DFT results

r2SCAN on r2SCAN+rVV10 geometries run on amorphous organosilica (SiCOH) with a quarter of its siloxane linkages replaced by Si-CH₂-Si (represented by Si₃₂C₁₆O₄₈H₃₂), one triplet O2 molecule, at one cell's bottleneck, in a ring of 8 Si, 2 C and 6 O atoms, centred 2.11 Å from the nearest atom of the undisturbed glass, closest contact O to H 2.23 Å (remark: not checked against measurements; the glass is a bond-switching model; the search can miss sites where the gas takes an electron or reacts) finished: overall permeation barrier along the optimal minimum-energy path (MEP) through the glass, referenced to the isolated gas species = 0.79 eV, diffusion barrier (highest point on the lowest-barrier path through the glass, relative to the lowest-energy site) = 0.89 eV
r2SCAN meta-GGA run on rocksalt MgO, O self-interstitial, charge-state-specific ground-state geometry (remark: the supercell may bias an open shell's anisotropy; not checked against measurements) finished: lowest principal elastic dipole moment at charge +1 and EF = Ev (positive sign: defect expands the lattice) = 10.3 eV, median eigenvalue of Pij for q = +1 and EF = Ev (positive = lattice expansion) = 14.1 eV, largest eigenvalue of the defect force-dipole tensor at charge +1, with the Fermi level at the valence band edge (positive when the defect expands the lattice) = 18.0 eV
r2SCAN+rVV10 run on amorphous Si3N4 with surface densities of 4.3 NH2 and 4.3 NH per nm², reaction N-H* + Hf(NMe2)4 → N-Hf(NMe2)3* + HNMe2 (Hf(NMe2)4 = tetrakis(dimethylamido)hafnium) at a full inhibitor layer of hexafluoroacetylacetone (enol) (bound by Hhfac + NH2* → C5HO2F6* + NH3; 1.7 per nm²), less one molecule per cell,, surface cell area 1.16 nm² (remark: one patch of a glass that a learned potential made; the slab has a lower form) finished: shorter active H-N distance in the transition state = 1.26 Å, larger reactive H-N separation at the transition state = 1.36 Å, shorter active Hf-N distance in the transition state = 2.23 Å, larger reactive Hf-N separation at the transition state = 2.44 Å
r2SCAN with a full core hole run on reduced-density amorphous InGaZnO4 (ρ = 4.75 g cm⁻³), O atom (neighbours Zn at 1.87 Å (which has 3 O), Zn at 1.95 Å (4 O), Ga at 2.04 Å (3 O); 2.96 Å from the defect) at an O vacancy (charge 0; the missing O was bonded to 1 In and 2 Ga; nearest metals Ga at 1.5 Å, In at 1.9 Å, Ga at 2.7 Å, Zn at 3.2 Å and Zn at 3.3 Å), 1 eV smearing, energy calibration from the experimental ZnO peak position (remark: not checked against measurements; a learned potential made the glass) finished: O K-edge σ_abs at peak 1 of 3 = 0.95 Mb, cross section at the 2nd of 3 maxima in the O K-edge NEXAFS = 0.92 Mb, O K-edge XANES intensity at the top of peak 3 of 3 (as a cross section) = 0.77 Mb